With PBEsol+SOC, we obtain for Ba2O4V (#139) ((100) in-plane biaxial strain of +3%, no out-of-plane cell relaxation) a density of states within about 0.2 eV of the Fermi level of 0.583 states/eV per atom, a largest spin moment on one atom of 0.767 μB and a largest orbital moment on one atom, in size of 0.047 μB. Calculations on Ca2Ga3Zn (#8) with PBEsol yield a density of states within about 0.2 eV of the Fermi level of 0.337 states/eV per atom, a Drude plasma energy (mean over directions) of 3.832 eV and a resistivity times mean free path, ρλ (mean over directions) of 20.34 10⁻¹⁶ Ω m².